## GaAs (gallium monoarsenide) (F-43m), As vacancy at an APB lying on the (110) plane, after a lateral shift from the ideal structure, charge state +1
r2SCAN (VASP) results
remark: not checked against measurements; the reference site may not be converged
E_seg at the site nearest the fault plane, negative for binding: -0.943 eV

## amorphous Ga2O3 (a-Ga2O3), O atom (bonded to 3 Ga; 3.86 Å from the defect) at an O vacancy holding two H (charge +2; as one H on metal and a hydroxyl; the missing O was bonded to 3 Ga; nearest metals Ga at 1.8 Å, Ga at 1.9 Å, Ga at 2.2 Å, Ga at 2.8 Å and Ga at 2.9 Å)
r2SCAN results
remark: such values missed their lab check; a learned potential made the glass
nuclear quadrupole coupling constant C_Q of ¹⁷O: 4.74 MHz
asymmetry parameter of the nuclear quadrupole interaction: 0.43

## amorphous In-Ga oxide (In:Ga = 2:1), In atom (bonded to 7 O at 2.12 to 2.45 Å), defect-free, quenched sample 1
LAK on r2SCAN geometries results
remark: such values missed their lab check, which had only other elements; a learned potential made the glass
¹¹⁵In nuclear quadrupole coupling constant (C_Q): 129 MHz

## gas-phase dissociative electron attachment e⁻ + Ti(NH2)2(NMe2)2 → Ti(NH2)2(NMe2) + NMe2⁻
B2GP-PLYP-D3(BJ)//ωB97X-D3(BJ) results
remark: not checked against measurements
minimum energy thermochemically required for the reaction at 0 K: 2.98 eV

## isolated neutral He–Os atom pair, lowest state found, V(r)/(Z_1Z_2e²/4πε_0r)
scalar-relativistic r2SCAN results
remark: not checked against measurements; lacks spin-orbit coupling, which matters here
screening function at r = 2 Å: 0.000492
screening function at r = 2.2 Å: 0.000312
screening function at r = 2.4 Å: 0.000199
screening function at r = 2.6 Å: 0.000126
screening function at r = 2.8 Å: 7.81e-05
screening function at r = 3 Å: 4.77e-05

## Al(CH3)2Cl2 + Ir(CO)3 → Ir(CH3)(CO)3 + Al(CH3)Cl2 reaction with all species adsorbed on Al/Ir-terminated IrAl(110)
rev-vdW-DF2 results
remark: this method puts whole depositions too far uphill
reaction energy E_rxn, non-interacting separate adsorbates: -0.65 eV

## the gas-phase dissociative ionization e⁻ + PtOF2 → PtOF + F⁺ + 2 e⁻
PBE0-D3(BJ)//ωB97X-D3(BJ) results
remark: not checked against measurements; a ground state's spin is unsure
minimum energy thermochemically required for the reaction at 0 K: 20.03 eV

## aqueous cleavage of the Si-O bond of Si(CH3)3-OSi(OH)3 (a cluster model of a silylated oxide or low-k film) by F⁻, 3 additional explicit water molecules, 1 M etchant, associative mechanism
ωB97M-V/C-PCM//B3LYP-D4 results
remark: this method missed its lab check
Gibbs energy of activation at 25 °C taken as the largest increase from the reactants or any preceding minimum: 86.9 kJ mol⁻¹
log10 of the reaction rate per bond in 1/s from the Eyring equation at 25 °C with 1 M etchant: -2.4

## dissociation of an isolated CrH2 molecule into CrH and H⁻ upon capture of a free electron
PBE0-D3(BJ)//ωB97X-D3(BJ) results
remark: not checked against measurements
minimum energy thermochemically required for the reaction at 0 K: 1.37 eV

## second transition state in the aqueous cleavage of the Ge-H bond of GeH(GeH3)F-H (a cluster model of germanium) by F⁻, 3 further explicit waters, etchant at 1 mol/L, associative path; at this point: Ge-H breaks and H transfer
B3LYP-D4/C-PCM results
interatomic distance r(Ge-H) for the bond to the departing group: 2.123 Å
absolute value of the imaginary frequency: 478 1/cm

## bixbyite In2O3 (Ia-3), Al on In's site, charge +1, spin 1/2, on the In site with 6 O at a mean 2.19 Å, about C2 symmetry, nucleus: In with 6 O at 2.17 to 2.25 Å, 4.84 Å from the atom with the most spin, mean of 2 alike
HSE06 results
indium-115 quadrupole coupling constant eQV_zz/h: 161 MHz
nuclear quadrupole coupling asymmetry η: 0.34
spin density integrated over the atom's Voronoi cell: 0.000 electrons

## Na interstitial in amorphous SiBCN with an H content of 8%, in charge state +1, mean value across supercells
DD-PBE0 on r2SCAN geometries results
remark: not checked against measurements; the glass is a bond-switching model; the guest binds to a flaw of the glass in some cells
migration energy barrier to a distance of 10 Å, referenced to the lowest site: 1.02 eV